Simulation summary

SnGeO3 in R-3, rhombohedral, temperature: 900, bands: hse06, doping: 21
functional: r2SCAN's bands fitted to HSE06's (with spin-orbit coupling)
Eg used (HSE06+SOC, < 0 for band overlap): 2.59 eV

Mg5CdS6 in P31m, temperature: 600, bands: hse06, doping: 21
functional: r2SCAN's bands fitted to HSE06's (with spin-orbit coupling)
Eg used (HSE06+SOC, < 0 for band overlap): 4.05 eV

warwickite MgGaO(BO3), temperature: 900, bands: hse06, doping: 19
functional: r2SCAN's bands fitted to HSE06's (with spin-orbit coupling)
Eg used (HSE06+SOC, < 0 for band overlap): 5.29 eV

Na3BP2 in P2_1/c, monoclinic, temperature: 600, bands: hse06, doping: 19
functional: r2SCAN's bands fitted to HSE06's (with spin-orbit coupling)
Eg used (HSE06+SOC, < 0 for band overlap): 2.62 eV

ordered Mg0.25Hg0.25Cd0.5Te in I-42m, tetragonal, temperature: 600, bands: hse06, doping: 19
functional: r2SCAN's bands fitted to HSE06's (with spin-orbit coupling)
Eg used (HSE06+SOC, < 0 for band overlap): 1.32 eV

ZnGeAsP in I2_12_12_1, orthorhombic, temperature: 600, bands: hse06, doping: 19
functional: r2SCAN's bands fitted to HSE06's (with spin-orbit coupling)
Eg used (HSE06+SOC, < 0 for band overlap): 1.59 eV

zinc-blende ZnS in F-43m, cubic
functional: r2SCAN's bands fitted to HSE06's (with spin-orbit coupling)
Eg used (HSE06+SOC, < 0 for band overlap): 3.40 eV

kochkarite (PbBi4Te7), temperature: 600, bands: hse06, doping: 20
functional: r2SCAN's bands fitted to HSE06's (with spin-orbit coupling)
Eg used (HSE06+SOC, < 0 for band overlap): 0.21 eV